First-principles data

- tetragonal Mn-Ni-Pd compound Mn4Ni15Pd (space group P4/mmm): r2SCAN + spin-orbit coupling MAE/V -0.22 MJ/m³, magnetic anisotropy energy (MAE) -0.017 meV per magnetic atom
- trigonal La-Pd-Pt-Ga compound La2Pd3PtGa2 (space group P3m1): r2SCAN Pt-site V_zz 20.7 ×10²¹ V/m², quadrupole asymmetry parameter for platinum 0.00
- Rh2FeSb (space group I4/mmm): r2SCAN colour coordinate b* 1
- monoclinic calcium iron chloride (CaFeCl6) (space group C2/c): r2SCAN+U+rVV10 heat of formation -1.43 eV/atom
- Pnma MgB4(101) on top of R3m GeTe(11-20): r2SCAN+rVV10 with HSE06 band edges (remark: this method missed its lab check) valence band offset (MgB4 relative to GeTe) 0.26 eV
- Zn2BeO3 (space group Imm2), Cl on O's site, site 2b at 0 0.5 0.3, in the growth that favours it most: r2SCAN with HSE06 band edges (remark: further charges may be stable) formation energy with the Fermi level at midgap 0.20 eV
- monoclinic lanthanum molybdenum nitride (LaMoN3) (space group Pm): r2SCAN shifted to the HSE06 gap photon energy at which the direct absorption coefficient reaches 10 μm⁻¹ 2.40 eV
- tetragonal potassium copper fluoride (K3CuF7) (space group P4/mbm): r2SCAN spin polarisation of the current -70 %
- tetragonal Mo-Pd-Au compound MoPd2Au (space group P4/mmm): r2SCAN Mo-site V_zz 0.58 ×10²¹ V/m², magnitude of C_Q(Mo) 0.306 MHz, highest-frequency Mo NQR line 0.092 MHz, Pd-site V_zz -0.37 ×10²¹ V/m²
- monoclinic thallium mercury nickel chloride (Tl2Hg2NiCl8) (space group C2/m): r2SCAN+U+rVV10 shifted to the HSE06 gap long-wavelength index of refraction 2.02, electronic dielectric constant 4.08, refractive index at 589 nm 2.08, long-wavelength refractive-index anisotropy 0.196, optical anisotropy Δn (589 nm) 0.221, Abbe number V_d 22
- Mg4RhIrIn2 (space group P-6m2): r2SCAN Ir-site V_zz 6.11 ×10²¹ V/m², quadrupole asymmetry parameter for iridium 0.00, magnitude of C_Q(Ir) 121 MHz, highest-frequency Ir NQR line 60.3 MHz
- hexagonal calcium copper zinc phosphide (Ca2CuZn2P3) (space group P6_3/mmc), conduction electrons: HSE06 + spin-orbit coupling peak τ-scaled power factor σS²/τ at 300 K 25 ×10¹⁰ W/(m K² s), peak τ-scaled power factor σS²/τ at 600 K 63 ×10¹⁰ W/(m K² s), peak τ-scaled power factor σS²/τ at 900 K 98 ×10¹⁰ W/(m K² s)
- orthorhombic zirconium palladium sulfide (Zr3PdS) (space group Cmcm): r2SCAN lowest plasmon energy ħω_pl 15.03 eV
- Mg4Rh7As6 (space group Im-3m): r2SCAN real permittivity ε′ at 633 nm -0.84
- SrAuZn2Ge (space group I4mm), 197Au Mössbauer spectrum: r2SCAN quadrupole splitting ΔE_Q of Au -1.37 mm/s, Au-site V_zz -12.9 ×10²¹ V/m², quadrupole asymmetry parameter for gold 0.00
- YAuZn (space group Pnma), 197Au Mössbauer spectrum: r2SCAN quadrupole splitting ΔE_Q of Au 3.34 mm/s, Au-site V_zz 31.2 ×10²¹ V/m², quadrupole asymmetry parameter for gold 0.24